LAK on r2SCAN geometries predicts that an O atom (bonded to 2 In and 1 Ga; 2.65 Å from the defect) at an O vacancy holding one H (charge +1; as H on metal; the missing O was bonded to 3 Ga; nearest metals Ga at 1.9 Å, Ga at 2.3 Å, Ga at 2.3 Å, Zn at 2.5 Å and Ga at 3.4 Å) in amorphous In-Ga-Zn-O (In:Ga:Zn = 1:2:1) (remark: such values missed their lab check; a learned potential made the glass) has a nuclear quadrupole coupling constant C_Q of ¹⁷O of 5.07 MHz.
LAK on r2SCAN geometries predicts that an O atom (bonded to 4 In; 3.50 Å from the defect) at an O vacancy holding one H (charge -1; as H on metal; the missing O was bonded to 3 In; nearest metals In at 1.8 Å, In at 1.9 Å, In at 2.2 Å, In at 3.5 Å and In at 3.5 Å) in glassy In2O3 (remark: such values missed their lab check; a learned potential made the glass; it may ionize in a larger cell; metals trap two of the electrons, and in HSE06 such forms are almost never as stable as charge +1) has a nuclear quadrupole coupling constant C_Q of ¹⁷O of -1.91 MHz.
HSE06 on r2SCAN geometries predicts that an O atom (bonded to 1 Ga and 3 Zn; 3.05 Å from the defect) at an O vacancy holding two H (charge 0; as two H on metals; the missing O was bonded to 1 In and 2 Ga; nearest metals Ga at 1.6 Å, In at 2.2 Å, Ga at 2.5 Å, Zn at 2.9 Å and Ga at 3.6 Å) in amorphous InGaZnO4 with a low mass density of 5.53 g cm⁻³ (remark: such values missed their lab check; a learned potential made the glass) has a nuclear quadrupole coupling constant C_Q of ¹⁷O of -1.57 MHz.
LAK on r2SCAN geometries predicts that an O atom (bonded to 3 In and 1 Ga; 3.34 Å from the defect) at interstitial H (charge +1; as a hydroxyl; nearest metals Ga at 2.5 Å, Ga at 2.6 Å, In at 2.7 Å, In at 3.0 Å and In at 3.0 Å) in non-crystalline In-Ga oxide of metal composition In:Ga = 1:1 (remark: such values missed their lab check; a learned potential made the glass) has a nuclear quadrupole coupling constant C_Q of ¹⁷O of 2.46 MHz.
r2SCAN meta-GGA predicts that an O atom (bonded to 1 In and 3 Zn; 2.92 Å from the defect) at an O vacancy holding two H (charge +2; as one H on metal and a hydroxyl; the missing O was bonded to 3 In and 1 Zn; nearest metals Zn at 2.1 Å, In at 2.1 Å, In at 2.2 Å, In at 2.7 Å and Zn at 2.8 Å) in non-crystalline In-Zn oxide of metal composition In:Zn = 1:3 (remark: such values missed their lab check; a learned potential made the glass) has a nuclear quadrupole coupling constant C_Q of ¹⁷O of 2.58 MHz and an asymmetry parameter η of the electric field gradient tensor of 0.58.
r2SCAN meta-GGA gives an O atom (of a hydroxyl; neighbours In at 2.20 Å (which has 5 O), In at 2.23 Å (6 O), Zn at 2.31 Å (3 O); H at 0.981 Å; 0.98 Å from the defect) at interstitial H (charge -1; as a hydroxyl; nearest metals Zn at 2.6 Å, In at 2.6 Å, In at 2.7 Å, Ga at 2.8 Å and Ga at 3.1 Å) in amorphous In-Ga-Zn-O (In:Ga:Zn = 4:2:3) (remark: such values missed their lab check; a learned potential made the glass; it may ionize in a larger cell; metals trap two of the electrons, and in HSE06 such forms are almost never as stable as charge +1) a nuclear quadrupole coupling constant C_Q of ¹⁷O of -5.25 MHz and an asymmetry parameter η of the electric field gradient tensor of 0.42.
r2SCAN meta-GGA gives an O atom (bonded to 1 In and 3 Zn; to 1 In and 2 Zn without the defect; 3.29 Å from the defect) at interstitial H (charge -1; as H on metal; nearest metals In at 1.9 Å, In at 1.9 Å, In at 2.8 Å, Zn at 3.0 Å and Zn at 3.2 Å) in amorphous In-Ga-Zn oxide (In:Ga:Zn = 5:1:6) (remark: such values missed their lab check; a learned potential made the glass; usually not the lowest form at this charge) a nuclear quadrupole coupling constant C_Q of ¹⁷O of 4.44 MHz and an asymmetry parameter η of the electric field gradient tensor of 0.68.
LAK on r2SCAN geometries gives an O atom (bonded to 2 In and 1 Ga at 1.82 to 2.15 Å) in amorphous In-Ga-Zn-O (In:Ga:Zn = 1:3:2) (defect-free, quenched sample 7) (remark: such values missed their lab check; a learned potential made the glass) a nuclear quadrupole coupling constant C_Q of ¹⁷O of 4.30 MHz.
LAK on r2SCAN geometries gives an O atom (bonded to 2 In and 1 Ga; to 3 In and 1 Ga without the defect; 3.12 Å from the defect) at an O vacancy (charge 0; the missing O was bonded to 2 In, 1 Ga and 1 Zn; nearest metals In at 1.5 Å, In at 1.7 Å, Ga at 2.3 Å, Zn at 2.9 Å and Ga at 3.4 Å) in amorphous In-Ga-Zn oxide (In:Ga:Zn = 3:1:2) (remark: such values missed their lab check; a learned potential made the glass; includes a lasting rearrangement of the glass) a nuclear quadrupole coupling constant C_Q of ¹⁷O of -3.64 MHz.
HSE06 on r2SCAN geometries predicts that an O atom (bonded to 2 In and 1 Ga; to 3 In and 1 Ga without the defect; 3.08 Å from the defect) at an O vacancy holding one H (charge -1; as H on metal; the missing O was bonded to 4 In; nearest metals Ga at 1.6 Å, In at 2.2 Å, In at 2.3 Å, In at 2.6 Å and In at 3.7 Å) in non-crystalline In-Ga oxide of metal composition In:Ga = 3:1 (remark: such values missed their lab check; a learned potential made the glass; it may ionize in a larger cell; metals trap two of the electrons, and in HSE06 such forms are almost never as stable as charge +1) has a nuclear quadrupole coupling constant C_Q of ¹⁷O of 3.74 MHz.
HSE06 on r2SCAN geometries gives an O atom (bonded to 2 In and 1 Ga; 3.79 Å from the defect) at an O vacancy holding one H (charge -1; as H on metal; the missing O was bonded to 1 Ga and 2 Zn; nearest metals Zn at 1.6 Å, Ga at 1.6 Å, Zn at 2.2 Å, Zn at 2.6 Å and In at 3.3 Å) in amorphous In-Ga-Zn-O (In:Ga:Zn = 2:1:1) (remark: such values missed their lab check; a learned potential made the glass; the structure isn't a minimum in HSE06; it may ionize in a larger cell; metals trap two of the electrons, and in HSE06 such forms are almost never as stable as charge +1) a nuclear quadrupole coupling constant C_Q of ¹⁷O of 5.24 MHz.
r2SCAN with semicore states predicts that an O atom (bonded to 1 In, 1 Ga and 2 Zn at 1.90 to 2.15 Å) in amorphous In-Ga-Zn-O (In:Ga:Zn = 2:3:1) (defect-free, quenched sample 2) (remark: such values missed their lab check; a learned potential made the glass) has a nuclear quadrupole coupling constant C_Q of ¹⁷O of 2.88 MHz.